First-principles data

1. MoNbP4Ta2 in P3m1, #156, +1.5% biaxial strain parallel to (0001): WC density of states within about 0.2 eV of the Fermi level 0.300 states/eV per atom, energy relative to the unstrained cell 6.105 meV/atom, mean in-plane stress, positive in tension 4.282 GPa
2. Pb3SSe2 in P-3m1: DFT (PBEsol) lattice constant a 5.172 Å, lattice constant c 6.380 Å, density 9.116 g/cm³, mean distance to the nearest neighbour 3.059 Å
3. rhombohedral AlBiO3, -2% biaxial strain parallel to (0001): DFT (PBE) calculated smallest direct gap 2.883 eV
4. In5ScN6 in Pmm2: MACE-MPA-0 (machine-learned potential) formation energy -0.22 eV/atom